- CuO (space group Cmce), +2.25% shear strain between [010] and [100]: DFT (LDA) computed E_gap 0.00 eV
- SO2 (space group Aea2): DD-r2SCANH computed E_gap 7.28 eV
- CoAl5 (space group P-3m1): r2SCAN+SOC average DOS within approximately ±0.2 eV of the Fermi level 0.403 states/eV per atom, largest atomic spin magnetic moment 0.913 Bohr magnetons, largest magnitude of the atomic orbital moment μL 0.035 Bohr magnetons
- C6Al2Cl10N2S4 (space group P-1), at 1.5 GPa: HSE06+D3 computed E_gap 1.52 eV
- CaIrGaSn (space group Cmc21), at 1.5 GPa: DFT-PBEsol average DOS within approximately ±0.2 eV of the Fermi level 0.477 states/eV per atom
- Co4Cu3 (space group I4/mmm): EAM (force field) Hill-averaged shear modulus GH 59.03 GPa, E_Hill 155.6 GPa, elastic stiffness c11 252.3 GPa, elastic stiffness c12 59.98 GPa, elastic stiffness c13 120.0 GPa, elastic stiffness c33 179.8 GPa
- ordered Bi2S0.5Se0.5Te2 (space group Cm): HSE06+D3(BJ) (remark: doubtful: it includes the strain energy of another functional's geometry) ΔHf -0.28 eV atom⁻¹
- Au3Pd7 (space group C2/m): EAM (force field) Hill-averaged shear modulus GH 40.27 GPa, E_Hill 112.5 GPa, ν (Hill average) 0.396, polycrystalline longitudinal sound velocity 4.031 km/s, transverse acoustic velocity vT in polycrystalline form 1.671 km/s, Debye temperature (elastic) 226.4 K